Computed values

r2SCAN+rVV10 gives wurtzite GaN with Be on 25% of the cation sites and Si on 25% of the cation sites (stress-free, one quasi-random Ga24Be12Si12N48 cell) an effective coordination number of N of 3.7 and a mean bond length of N of 1.833 Å.

r²SCAN gives a vacant Si site (Va_Si) in 3C-SiC (net spin 1 μB at charge +1 and 0 μB at charge 0) (remark: the same atoms are lower as another defect; may be a broken-symmetry spin state; the spin is unsure; one charge would lose its carrier to a band; depends on the cell's size; from an extrapolated curve; such barriers missed their lab check, and real ones can be far lower) a Marcus capture barrier (hole capture at charge 0) of 0.10 eV.

scalar-relativistic r2SCAN gives an isolated pair of neutral Cl and K atoms (lowest electronic state found, spin-unrestricted) a net number of unpaired spins (0.15 Å apart) of 2, a net number of unpaired spins (0.2 Å apart) of 4, a net number of unpaired spins (0.25 Å apart) of 4, a net number of unpaired spins (0.3 Å apart) of 2, a net number of unpaired spins (0.35 Å apart) of 2 and a net number of unpaired spins (0.4 Å apart) of 2.

G₀W₀@r2SCAN + r2SCAN relaxation energies gives Ni at an interstitial site (Ni_i) in monoclinic HfO2 [P21/c] (remark: a lower state may be missing; less sure for a partly filled d or f shell; the host's gap may be too narrow; not converged with the cell's size; not checked against measurements) a transition level above valence band (+3/+2) of 0.57 eV, a transition level above valence band (+2/+1) of 2.82 eV and a transition level above valence band (+1/0) of 4.24 eV.

RPBE predicts that interstitial C at the Σ5 (310)[001] symmetric tilt grain boundary in CsCl-type RuAl (1.18 solute atoms per nm²) (remark: not checked against measurements) has a segregation energy from the same sort of site in bulk RuAl (negative if bound) (most stable site) of -0.80 eV.

CCSD(T)//ωB97X-D3(BJ) gives dissociative electron attachment to gas-phase SnBrI yielding SnI⁻ + Br (remark: not checked against measurements) a thermochemical threshold energy at 0 K of 1.70 eV.

PBEsol ΔSCF on r2SCAN+rVV10 geometries gives an S atom (bonded to H and C, and to 2 Mo of the surface) of intact adsorbed EtSH on bare Mo(110) (coverage 0.89 per nm²) (remark: not checked against measurements; at best metastable, as a reacted form is lower) a core-level S 2p3/2 binding-energy shift (relative to S bonded to H and C in gaseous EtSH, after adding the adsorbate-free surface's work function) of -0.48 eV.

HSE06-D3(BJ)//r2SCAN+rVV10 gives the etch step (*Si)3Si• + CH3Cl(g) → (*Si)3SiCl + CH3(g) (the dangling bond taking Cl from CH3Cl) on slab of Si(111) whose top-layer atoms are each capped with one H (1.15 nm² cell) (remark: its k-points omit Γ, so the gap may be too wide) a computed gap of the thin slab with its surface states (before the step) of 1.49 eV, a highest occupied level of the slab (before the step, relative to vacuum) of -5.30 eV, a lowest unoccupied level of the slab (before the step, relative to vacuum) of -3.80 eV, a computed gap of the thin slab with its surface states (at the transition state) of 1.36 eV, a computed gap of the thin slab with its surface states (after the step, with any gaseous product gone) of 1.85 eV and a highest occupied level of the slab (after the step, with any gaseous product gone, relative to vacuum) of -5.50 eV.

r2SCAN+rVV10 predicts that the removal of one surface atom as Cu(g) on initially bare Cu(111), after adsorbing 4.6 F per nm² (0.66 nm² cell) (remark: not checked against measurements; an upper bound) has a removal energy (at the easiest site found, with any ligands taken from the surface) of 4.61 eV.

HSE06 on r2SCAN+rVV10 geometries gives cubic zinc-blende GaN with 4.17% of the cations substituted by Mg and 4.17% by Si (stress-free, one quasi-random Ga44Mg2Si2N48 cell) (remark: not checked against measurements) an energy relative to the wurtzite phase of 26.6 meV per formula unit.

scalar-relativistic ωB97M-V predicts that the oxygen–tungsten neutral-atom pair in isolation (lowest electronic state found, head-on collision, by centre-of-mass energy) (remark: not checked against measurements; lacks spin-orbit coupling, which matters here) has a distance of closest approach (at 1 eV) of 1.293 Å, a distance of closest approach (at 3 eV) of 1.263 Å, a distance of closest approach (at 10 eV) of 1.186 Å, a distance of closest approach (at 30 eV) of 1.057 Å and a distance of closest approach (at 100 eV) of 0.864 Å.

PW6B95-D3(BJ)//ωB97X-D3(BJ) predicts that the gas-phase oxidative addition of N2H4 to Co(CO)3 to form Co(NH2)2(CO)3 (remark: the same calculation in ωB97M-V missed its lab check on activation energies) has an activation enthalpy at 298 K (from separated reactants, doublet path) of 93.5 kJ/mol.

r2SCAN+rVV10 predicts that β-Si3N4(0001) with 6.0 NH2 and 6.0 NH per nm², after adsorbing 4.0 HCl per nm² (1.50 nm² cell) has a mean Bader charge before the modification (surface N bonded to 1 H of the added atoms) of -1.57 e and a mean Bader charge after the modification (surface N bonded to 1 H of the added atoms) of -1.49 e.

rev-vdW-DF2 gives the reaction CH3NH* → CH2NH* + H* on Al-terminated Al3Ta(110) a C-H distance in the transition state (breaking bond) of 1.53 Å, a magnitude of the transition state's imaginary frequency (rigid slab) of 916 cm-1, a net Bader charge on the adsorbate in the transition state of -1.66 e and a zero-point correction to the forward barrier of -0.18 eV.

r2SCAN+rVV10//rev-vdW-DF2 predicts that the reaction IrH(CO)4(g) → Ir(s) + 4 CO(g) + 1/2 H2(g) (remark: this method missed its lab check, putting depositions too far uphill) has an electronic reaction energy of 2.79 eV, a reaction free energy with each gas at 1 bar (200 °C) of 0.32 eV, a reaction free energy with each gas at 1 bar (300 °C) of -0.15 eV and a reaction free energy with each gas at 1 bar (400 °C) of -0.61 eV.

LAK on r2SCAN geometries predicts that an O atom (neighbours Zn at 1.86 Å (which has 4 O), Zn at 1.87 Å (3 O), Zn at 1.95 Å (4 O); 2.81 Å from the defect) at an O vacancy holding two H (charge 0; as two H on metals; the missing O was bonded to 4 Zn; nearest metals Zn at 1.7 Å, Zn at 1.8 Å, Zn at 2.8 Å, Zn at 2.9 Å and Zn at 3.7 Å) in Ga-Zn-O in the amorphous phase (Ga:Zn at. ratio 1:5) (remark: such values missed their lab check; a learned potential made the glass) has a quadrupole coupling C_Q of ¹⁷O of 3.80 MHz and a field-gradient asymmetry η of 0.57.